Relaxed structures from a DFT study of these cases:
- butylsilane adsorbed on amorphous HfO2 with 6.7 OH per nm²
- the reaction SiH3(nBu) → SiH2(nBu)* + H* (with one of the surface's OH pulled off it and onto the Si in the product's settled form, so that the unit has no bond to the surface; SiH3(nBu) = butylsilane) on amorphous HfO2 with 6.7 OH per nm²
- the reaction O-H* + SiH3(nBu) → O-SiH2(nBu)* + H2 (SiH3(nBu) = butylsilane) on amorphous HfO2 with 6.7 OH per nm²

They can include metastable forms and reference structures, such as a clean host or a free molecule. Learned potentials proposed many of the starting structures, and made any amorphous part.

A slab (C4H24Hf28O63Si), relaxed in r2SCAN+rVV10 with the first 49 atoms held:
120
Lattice="11.0452 0 0 -0.3012 10.8186 0 0 0 35" pbc="T T F"
H 3.936 6.808 6
O 4.147 7.473 6.655
H 0.503 1.544 7.021
H 2.618 3.776 7.005
O 1.034 0.885 7.479
O 1.971 3.436 7.627
H 6.892 8.544 7.691
O 1.544 9.102 7.869
O 9.528 8.735 8.066
Hf 3.057 7.979 8.209
H 4.377 10.627 8.22
O 2.018 6.307 8.3
O 4.565 9.685 8.311
O 6.901 8.257 8.61
Hf -0.088 9.996 8.559
O 10.165 4.413 8.75
Hf 2.333 1.742 8.914
O 4.261 1.958 8.916
Hf 1.026 4.792 8.981
H 6.879 6.044 8.958
O 9.872 0.572 9.287
O 6.962 5.309 9.578
O 7.571 2.533 9.751
Hf 8.725 8.243 9.782
O 1.72 0.124 9.932
Hf 5.617 9.168 10.042
O 1.548 3.061 10.13
Hf 8.717 4.309 10.109
O 3.958 7.954 10.117
Hf 5.618 2.347 10.356
O 9.403 6.454 10.389
O 10.53 9.066 10.431
O 5.564 0.263 10.567
Hf 8.797 1.012 10.78
O 7.66 9.826 10.836
O 0.983 5.385 10.872
O 5.046 4.194 10.951
O 6.887 7.56 10.973
O 9.74 2.813 11.216
Hf 6.206 5.764 11.69
O 1.466 8.172 11.661
Hf 0.733 10.249 11.7
Hf -0.152 6.857 11.828
Hf 0.517 3.438 11.92
O 7.726 4.499 11.956
O 4.279 2.079 12.061
O 6.846 1.814 12.203
Hf 3.387 7.977 12.179
O 5.192 9.052 12.168
O 9.967 0.179 12.257
O 0.998 1.489 12.347
O 4.179 6.124 12.343
Hf 5.164 0.3 12.637
O 10.283 5.043 12.589
O 2.789 10.19 12.556
Hf 4.035 3.968 12.808
O 9.408 8.108 12.814
Hf 7.384 8.686 12.754
O 2.071 3.986 13.147
O 6.767 6.877 13.464
O 6.713 10.46 13.486
Hf 7.48 3.145 13.584
O 5.803 4.31 13.593
O 0.446 9.912 13.731
O 0.402 6.864 13.913
Hf 10.781 1.07 13.986
O -0.066 3.159 14.196
O 8.853 1.746 14.29
O 3.002 8.119 14.251
O 4.477 0.054 14.542
Hf 10.249 5.15 14.573
O 8.294 4.715 14.828
Hf 10.155 8.616 14.765
Hf 2.25 10.085 14.759
O 3.87 2.824 14.922
H 5.72 4.991 14.881
O 7.9 8.743 14.889
O 6.515 1.883 14.987
Hf 7.888 0.157 15.15
O 1.545 1.236 15.082
Hf 1.87 3.334 15.113
O 3.219 5.26 15.083
Hf 7.481 6.647 15.376
Hf 1.907 6.81 15.375
O 9.601 10.53 15.37
O 9.511 6.837 15.609
O 0.757 5.022 15.822
O 5.824 5.435 15.8
O 0.981 8.643 15.864
Hf 4.855 1.439 15.967
O 3.087 10.798 16.7
O 6.534 0.131 16.761
Hf 4.193 4.847 16.882
O 2.498 3.504 17.166
O 2.837 6.516 17.248
O 7.096 7.305 17.253
H 2.741 0.161 17.387
O 5.087 2.945 17.443
H 6.109 10.214 17.373
H 1.787 3.908 17.68
H 8.821 9.158 17.694
H 3.01 7.065 18.016
H 5.814 3.062 18.06
H 5.776 6.271 18.285
Si 7.825 8.252 18.349
H 9.303 5.641 18.367
O 5.078 5.62 18.459
H 10.493 6.907 18.533
H 0.064 3.908 18.862
H 6.793 9.145 18.974
H 1.245 5.22 19.055
C 9.754 6.324 19.098
C 0.503 4.609 19.58
C 8.679 7.253 19.668
C 10.469 5.507 20.167
H 7.926 6.67 20.211
H 1.021 4.028 20.344
H 9.121 7.941 20.399
H 9.734 4.903 20.712
H -0.131 6.186 20.902

A slab (C4H24Hf28O63Si), relaxed in r2SCAN+rVV10 with the first 49 atoms held:
120
Lattice="11.0452 0 0 -0.3012 10.8186 0 0 0 35" pbc="T T F"
H 3.936 6.808 6
O 4.146 7.474 6.655
H 0.503 1.544 7.021
H 2.618 3.776 7.005
O 1.034 0.885 7.479
O 1.971 3.436 7.627
H 6.892 8.544 7.691
O 1.544 9.102 7.87
O 9.528 8.735 8.066
Hf 3.057 7.979 8.209
H 4.377 10.627 8.22
O 2.018 6.307 8.3
O 4.565 9.685 8.312
O 6.901 8.256 8.61
Hf -0.088 9.996 8.558
O 10.165 4.413 8.75
Hf 2.333 1.742 8.914
O 4.261 1.958 8.916
Hf 1.026 4.792 8.981
H 6.879 6.044 8.958
O 9.872 0.572 9.287
O 6.962 5.309 9.578
O 7.57 2.533 9.751
Hf 8.725 8.243 9.782
O 1.72 0.124 9.932
Hf 5.617 9.168 10.042
O 1.548 3.061 10.13
Hf 8.717 4.309 10.109
O 3.958 7.954 10.117
Hf 5.618 2.347 10.356
O 9.403 6.454 10.39
O 10.53 9.066 10.431
O 5.564 0.263 10.567
Hf 8.797 1.012 10.78
O 7.66 9.826 10.836
O 0.983 5.385 10.872
O 5.046 4.194 10.951
O 6.887 7.56 10.973
O 9.74 2.813 11.216
Hf 6.206 5.764 11.69
O 1.466 8.172 11.661
Hf 0.732 10.249 11.7
Hf -0.152 6.857 11.828
Hf 0.517 3.438 11.92
O 7.726 4.499 11.956
O 4.279 2.08 12.061
O 6.846 1.814 12.203
Hf 3.387 7.977 12.179
O 5.192 9.052 12.168
O 9.968 0.165 12.255
O 0.988 1.481 12.341
O 4.172 6.114 12.331
Hf 5.157 0.298 12.637
O 10.292 5.037 12.589
O 2.796 10.182 12.553
Hf 4.029 3.997 12.775
O 9.409 8.096 12.802
Hf 7.382 8.689 12.753
O 2.085 3.9 13.157
O 6.742 6.881 13.468
O 6.697 10.457 13.494
Hf 7.474 3.132 13.6
O 5.777 4.266 13.608
O 0.451 9.905 13.729
O 0.404 6.861 13.909
Hf 10.789 1.063 13.985
O 8.857 1.727 14.244
O -0.069 3.153 14.218
O 3.02 8.113 14.242
O 4.448 0.125 14.537
Hf 10.238 5.145 14.573
O 8.282 4.712 14.8
Hf 10.161 8.602 14.757
Hf 2.251 10.088 14.76
H 5.73 4.961 14.906
O 7.924 8.75 14.857
O 3.198 5.214 15.034
Hf 7.912 0.143 15.146
O 1.568 1.225 15.07
O 6.559 1.873 15.072
O 3.895 2.858 15.217
Hf 1.863 3.329 15.15
Hf 7.463 6.657 15.384
Hf 1.929 6.801 15.363
O 9.621 10.521 15.384
O 9.494 6.831 15.601
O 0.747 5.04 15.825
O 5.831 5.397 15.826
O 0.993 8.623 15.858
Hf 4.913 1.36 16.065
O 3.112 10.711 16.712
O 6.244 10.766 16.733
Hf 4.184 4.691 16.829
H 8.465 2.467 16.894
H 6.1 9.891 17.116
H 10.178 2.766 17.17
O 2.367 3.561 17.23
O 2.965 6.492 17.175
O 7.047 7.435 17.186
H 2.492 10.817 17.439
H 7.866 4.773 17.485
O 5.064 2.823 17.559
H 1.684 4.102 17.643
C 9.248 2.46 17.661
H 9.553 5.194 17.762
H 9.388 1.439 18.021
H 2.941 6.941 18.021
C 8.64 4.84 18.26
H 5.49 2.993 18.404
H 9.11 8.3 18.421
O 4.899 5.225 18.61
Si 7.833 7.542 18.605
C 8.877 3.425 18.782
H 5.073 6.118 18.91
H 7.97 3.075 19.288
C 8.196 5.847 19.322
H 9.664 3.439 19.545
H 6.991 8.319 19.567
H 7.29 5.472 19.811
H 8.958 5.945 20.105

A slab (C4H26Hf28O63Si), relaxed in r2SCAN+rVV10 with the first 49 atoms held:
122
Lattice="11.0452 0 0 -0.3012 10.8186 0 0 0 35" pbc="T T F"
H 3.936 6.808 6
O 4.147 7.473 6.655
H 0.503 1.544 7.021
H 2.618 3.776 7.005
O 1.034 0.885 7.479
O 1.971 3.436 7.627
H 6.892 8.544 7.691
O 1.544 9.102 7.869
O 9.528 8.735 8.066
Hf 3.057 7.979 8.209
H 4.377 10.627 8.22
O 2.018 6.307 8.3
O 4.565 9.685 8.311
O 6.901 8.257 8.61
Hf -0.088 9.996 8.559
O 10.165 4.413 8.75
Hf 2.333 1.742 8.914
O 4.261 1.958 8.916
Hf 1.026 4.792 8.981
H 6.879 6.044 8.958
O 9.872 0.572 9.287
O 6.962 5.309 9.578
O 7.571 2.533 9.751
Hf 8.725 8.243 9.782
O 1.72 0.124 9.932
Hf 5.617 9.168 10.042
O 1.548 3.061 10.13
Hf 8.717 4.309 10.109
O 3.958 7.954 10.117
Hf 5.618 2.347 10.356
O 9.403 6.454 10.389
O 10.53 9.066 10.431
O 5.564 0.263 10.567
Hf 8.797 1.012 10.78
O 7.66 9.826 10.836
O 0.983 5.385 10.872
O 5.046 4.194 10.951
O 6.887 7.56 10.973
O 9.74 2.813 11.216
Hf 6.206 5.764 11.69
O 1.466 8.172 11.661
Hf 0.733 10.249 11.7
Hf -0.152 6.857 11.828
Hf 0.517 3.438 11.92
O 7.726 4.499 11.956
O 4.279 2.079 12.061
O 6.846 1.814 12.203
Hf 3.387 7.977 12.179
O 5.192 9.052 12.168
O 9.955 0.162 12.26
O 0.98 1.474 12.335
O 4.176 6.113 12.331
O 2.796 10.172 12.545
Hf 5.157 0.3 12.635
O 10.29 5.041 12.586
Hf 7.382 8.707 12.748
Hf 4.028 4.003 12.768
O 9.403 8.09 12.791
O 2.093 3.874 13.161
O 6.735 6.886 13.467
O 6.686 10.463 13.507
Hf 7.48 3.119 13.611
O 5.775 4.24 13.613
O 0.447 9.899 13.726
O 0.386 6.869 13.918
Hf 10.783 1.061 13.984
O -0.071 3.157 14.193
O 3.015 8.109 14.243
O 8.856 1.719 14.259
O 4.409 0.171 14.521
Hf 10.222 5.149 14.569
Hf 10.154 8.59 14.75
O 8.283 4.687 14.809
O 7.943 8.762 14.838
Hf 2.242 10.083 14.755
H 5.81 4.846 14.934
O 3.208 5.205 15.018
O 1.566 1.225 15.063
O 6.564 1.869 15.114
Hf 7.914 0.131 15.173
Hf 1.859 3.318 15.159
O 3.897 2.859 15.303
Hf 7.407 6.696 15.368
Hf 1.928 6.799 15.373
O 9.636 10.511 15.388
O 9.449 6.832 15.624
O 0.746 5.045 15.805
O 5.893 5.29 15.854
O 0.986 8.611 15.864
Hf 4.923 1.313 16.089
H 10.438 2.496 16.717
O 6.158 10.623 16.654
O 3.095 10.671 16.703
Hf 4.182 4.667 16.801
O 6.557 7.682 16.899
H 6.06 9.678 16.892
O 2.342 3.588 17.248
O 2.939 6.441 17.181
H 8.462 1.221 17.272
H 2.487 10.719 17.446
H 7.919 4.096 17.508
H 5.973 7.173 17.482
O 5.039 2.796 17.615
H 1.671 4.167 17.628
H 10.214 5.096 17.738
Si 9.451 2.211 17.787
H 3.141 6.913 17.993
C 8.595 3.785 18.314
H 10.491 7.51 18.279
H 8.208 6.504 18.363
H 5.384 2.809 18.508
O 4.937 5.534 18.474
C 9.609 4.892 18.629
H 10.16 1.56 18.917
H 5.738 5.23 18.907
C 8.972 6.198 19.087
H 7.971 3.579 19.194
C 9.993 7.317 19.233
H 10.312 4.547 19.399
H 9.524 8.247 19.558
H 8.447 6.035 20.036
H 10.763 7.056 19.965
